Task: estimate the r²SCAN result for the (230) facet of Cd2InLiTe4 (Pmn2_1).
Answer: E_surf 0.27 J/m2

Task: estimate the r²SCAN result for Co10Mo2ScTa2Zn5 (I4/mmm).
Answer: E_form -0.12 eV atom⁻¹

Q: What does r2SCAN+U give for CuZnV2O6 (P1)?
A: The mean atomic volume is 9.9 Å^3/atom.

Task: estimate the r²SCAN result for Ni5Si (Cmmm).
Answer: magnetic moment per atom 0.31 Bohr magnetons per atom